## gas-phase dissociative electron attachment e⁻ + CrO2H(OiPr) → CrO2(OiPr) + H⁻
ωB97M-V//ωB97X-D3(BJ) results
remark: not checked against measurements; the double hybrid and the other functionals disagree
0 K thermochemical threshold energy: 1.42 eV

## an extra Cu atom in phosphosilicate glass with one P to eight Si, charge +2, mean over cells' lowest sites
DFT (r2SCAN) results
remark: the glass is a bond-switching model
Cu Bader charge: 1.29 e
total magnetisation: 1 μB

## diamond(111), with one H on each top C atom, reaction C-H* + SiMe3(NMe2) → C-SiMe3* + HNMe2 (ligand exchange on a hydrogen-ended surface), 0.88 nm² cell
HSE06-D3(BJ)//r2SCAN+rVV10 results
remark: not checked against measurements
energy of adsorption before reaction, with negative values for bound states: -0.53 eV
reaction energy with both reactants and products at infinite separation: 1.33 eV
pre-desorption reaction energy, from separated reactants to adsorbed products: 0.95 eV
desorption energy of the gas-phase product: 0.38 eV

## magnesium substituting for indium together with added hydrogen near the amorphous Al2O3/amorphous In3GaZn2O8 interface, 2.4 Å into the amorphous In3GaZn2O8 from interface 1
TASK results
remark: one site in one model; one charge is only metastable; the same calculation in HSE06 missed its lab check
E_t − E_v (0/-2), a-In3GaZn2O8: 3.09 eV